Calculated properties

| Crystal | Symmetry | Functional | Volume [Å³ per atom] |
|---|---|---|---|
| tetragonal Sr-Rh-Ir-Sn compound Sr2Rh4IrSn3 | #115 | r²SCAN | 21 |
| monoclinic Sr2PaNpO8 (strontium protactinium neptunium oxide) | #10 | r²SCAN | 14 |
| tetragonal Ti-Nb-In compound Ti4NbIn5 | #123 | r²SCAN | 19 |
| orthorhombic C4H6CuO5 | #31 | r2SCAN+rVV10 | 9 |
| Ni3Ir7 | C2/m | r²SCAN | 13 |
| tetragonal Sr2ScPt3Ge4 (strontium scandium platinum germanide) | #115 | r²SCAN | 21 |
| tetragonal Y-Ti-Pt compound Y3TiPt12 | #123 | r²SCAN | 17 |
| rhombohedral La-Au-Al compound La3Au2Al7 | #166 | r²SCAN | 21 |
| orthorhombic Ba-Cu-In-Sn compound BaCuInSn2 | #44 | r²SCAN | 27 |
| triclinic Li2AgPuCl8 (lithium silver plutonium chloride) | #2 | r2SCAN+U | 25 |
| monoclinic Ag3Te2Se4 | #12 | r2SCAN+rVV10 | 25 |
| monoclinic Cs3CeY2S6 (cesium cerium yttrium sulfide) | #12 | r2SCAN+rVV10 | 30 |